Formula & Symmetry & Case & Method & Isotropic ¹³C hyperfine coupling a [MHz] & Axial ¹³C hyperfine coupling b (A∥ = a + 2b) [MHz] & Net spin on the atom (in its Voronoi cell) [electrons] & Net s spin on the atom (in its PAW sphere) [electrons] & Net p spin on the atom (in its PAW sphere) [electrons] \\
\hline
4H-SiC & P63mc & Ca on Si's site, 4H polytype, charge 0, spin 1, on the quasi-cubic site of Si, about Cs symmetry, nucleus: C with 3 Si at 1.84 to 1.86 Å and 1 Ca at 2.24 Å, with the most spin, mean of 2 alike & HSE06 hybrid DFT & 30.9 & 28.5 & 0.603 & 0.019 & 0.321 \\